lattice diffusion of Ni in fcc Rh by GGA-PBEsol (remark: the same calculation in r2SCAN missed its lab check) → energy of substitutional Ni relative to the lowest-energy Ni configuration there 0.00 eV, ΔE(Ni_Rh–V_Rh) vs. the lowest-energy Ni configuration there 2.03 eV